formula; space group; method; remark; ΔHf [eV/atom]
rhombohedral PtB2SiO6; #148; TPSS; doubtful: it includes the strain energy of another functional's geometry; -1.8